Within HSE06, Gd₄O₂₃Y₁₂ in P1 is found to have a calculated band gap of 1.71 eV. Within r2SCAN, a neutral vacant Ni site in NiPtW in C2/c (Ni-rich) is found to have a formation energy of 1.88 eV. BiGaInLaO₆ in Pc was studied in HSE06, where its calculated band gap equals 4.20 eV. A vacant O site in KLaMgO₆Te in I4̄ was studied in the study of a defect in HSE06 (with r²SCAN's lattice and size correction), where its donor level below the CBM (HSE06) equals 2.15 eV and its HSE06 energy separation between the deepest anion vacancy level and the nearer band edge equals 2.15 eV. Within r2SCAN, Ga4As2O9 in P-4n2 is found to have an average volume per atom of 12.0 Å³/atom. a (112)-oriented Ba₃O₁₂Sc₂Te₂ surface in P4₂/mcm was studied in r2SCAN, where its surface energy σ equals 1.30 J m-2. Within r2SCAN, a (010)-oriented BGaV surface in Cmcm is found to have a work function Φ of 3.83 eV. BiCa₂O₆Sc in P2₁/c was studied in PBEsol, where its incompressibility equals 141 GPa.